Simulation summary

Task: estimate the DFT-r2SCAN result for Ca5(PO4)3Br [P63/m] (at 300 K).
Answer: lattice thermal conductivity (κl) along [100] 1.4 W m⁻¹ K⁻¹, κL along b 1.4 W m⁻¹ K⁻¹ and κ_lat (c axis) 1.6 W m⁻¹ K⁻¹

Task: estimate the DFT-r2SCAN result for Ag3Mg2PtO6 [C2/m] (at 300 K) (remark: metallic, and in good metals electrons carry most of the heat; the lattice part leaves out scattering by electrons, so may be too high).
Answer: lattice thermal conductivity (κl) along [100] 12 W m⁻¹ K⁻¹, κL along b 11 W m⁻¹ K⁻¹ and κ_lat (c axis) 23 W m⁻¹ K⁻¹

Task: estimate the DFT-r2SCAN result for beta-plumbic oxide [P4_2/mnm, No. 136] (300 K).
Answer: lattice thermal conductivity κL 13 W m⁻¹ K⁻¹, isotope-pure lattice thermal conductivity (LTC) 13 W m⁻¹ K⁻¹, phonon thermal conductivity κph in grains of size 100 nm 9.0 W m⁻¹ K⁻¹, thermal diffusivity due to phonons 5.3 mm²/s, volumetric heat capacity at constant volume 2.40 MJ/(m³ K) and heat-capacity-weighted anharmonic linewidth-to-frequency ratio in percent 1.9

Task: estimate the DFT-r2SCAN result for BaBiO(AsO4) [P-1] (at 300 K).
Answer: lattice thermal conductivity κL 2.4 W m⁻¹ K⁻¹, isotope-pure lattice thermal conductivity (LTC) 2.4 W m⁻¹ K⁻¹, phonon thermal conductivity κph in grains of size 100 nm 1.8 W m⁻¹ K⁻¹, thermal diffusivity due to phonons 1.3 mm²/s, volumetric heat capacity at constant volume 1.90 MJ/(m³ K) and heat-capacity-weighted anharmonic linewidth-to-frequency ratio in percent 3.0